At the G0W0 from r²SCAN level, InCdPS (No. 31) shows a bandgap calculated with G0W0 of 1.64 eV.

According to DFT (r2SCAN), CoAl31 (Pm-3m) has a calculated density of 2.96 g/cc, a ΔE vs. competing phases of 34 meV atom⁻¹ and a total DOS at the Fermi energy of 0.34 per eV per atom.

According to r²SCAN+U, the (112) surface of MoEuO4 (No. 88) has a surface formation energy of 0.64 J/m2.

According to DFT (r2SCAN), ZnAgLi3 (No. 160) has a calculated density of 4.11 g/cc, a ΔE vs. competing phases of 14 meV atom⁻¹, a cohesive energy of 1.97 eV per atom and a total DOS at the Fermi energy of 0.35 per eV per atom.

According to DFT (r2SCAN), W3Y2O12 (No. 15) has an enthalpy of formation of -2.87 eV per atom. In experiments on W3Y2O12 (Pbcn), the formation enthalpy is -4740 kJ/mol, or -2.89 eV/atom.

According to DFT (r2SCAN), La3YSc4O12 (Pm) has a cell volume per atom of 13.1 Å³/atom.

At the DFT (r2SCAN) level, Ag2BaO2 (No. 141) shows a magnetization M of 0.00 μB/atom.

According to RPBE, the (001) surface of güggenite (MgCu2O3) (remark: relaxed again to a volume 12% larger than its try's) has an E_ads of OH (RPBE) of 0.59 eV.

At the r²SCANh level, PdPr2O4 (No. 64) (remark: 4f levels left out) shows a calculated E_g^dir of 1.13 eV.

At the DFT (r2SCAN) level, Be2GeSiN4 (No. 7) shows an enthalpy of formation of -1.08 eV per atom.

According to r²SCAN+rVV10, SnCu2BaS4 (No. 40) has a cell volume per atom of 23.0 Å³/atom.

At the DFT (r2SCAN) level, the (321) surface of Zn4B6O13 (I-43m) (remark: may be polar) shows a surface formation energy of 1.48 J/m2.

At the DFT (r2SCAN) level, the (10-12) surface of Ni3Ti2Si (No. 194) shows a surface formation energy of 2.30 J/m2.

At the DFT (r2SCAN) level, Al3Ac (No. 194) shows a cell volume per atom of 24.4 Å³/atom.

At the DFT (r2SCAN) level, Ti2HfN2 (No. 71) shows an elongation ratio of the Wulff shape of 1.05, a degree of flatness of the equilibrium particle shape of 1.011, a proportion of the equilibrium particle surface occupied by the dominant facet type of 65 %, a weighted surface energy of the Wulff shape of 1.90 J/m2 and an E_form (5 nm NP) of -1.465 eV per atom.

According to DFT (r2SCAN), SnNb (No. 198) has an enthalpy of formation of -0.11 eV per atom.